We ran r2SCAN on WFePt2 in P4/mmm and found that its K<sub>0</sub> is 252 GPa. When Li<sub>2</sub>PtAl in F-43m, cubic is calculated with r2SCAN, the K<sub>0</sub> is 92 GPa. We ran r2SCAN+rVV10 on BaLa<sub>2</sub>S<sub>4</sub> in Cmcm, orthorhombic and found that its K<sub>0</sub> is 58 GPa. We ran r2SCAN on Ba<sub>3</sub>RuO<sub>7</sub> in P4/mbm, tetragonal and found that its K<sub>0</sub> is 84 GPa. We ran r2SCAN+rVV10 on ThBi2 in P4/nmm and found that its K<sub>0</sub> is 72 GPa. We ran r2SCAN on SiP2O7 in P21/c and found that its K<sub>0</sub> is 188 GPa. When La7Sn3N2 in Cmmm is calculated with r2SCAN, the K<sub>0</sub> is 60 GPa. When ordered Mg<sub>0.5</sub>Hg<sub>0.5</sub>SnP<sub>2</sub> in I-4, tetragonal is calculated with r2SCAN+rVV10, the K<sub>0</sub> is 66 GPa. When BaCa<sub>2</sub>Ga<sub>2</sub>Al<sub>3</sub> in P6<sub>3</sub>/mmc, hexagonal is calculated with r2SCAN, the K<sub>0</sub> is 49 GPa. We ran r2SCAN on Y<sub>3</sub>SeS<sub>2</sub> in Immm, orthorhombic and found that its K<sub>0</sub> is 94 GPa. We ran r2SCAN+U on FeAs<sub>3</sub>O<sub>9</sub> in Cc, monoclinic and found that its K<sub>0</sub> is 49 GPa. We ran r2SCAN+U on Ba<sub>3</sub>Fe<sub>2</sub>NbO<sub>9</sub> in P-3m1, trigonal and found that its K<sub>0</sub> is 158 GPa.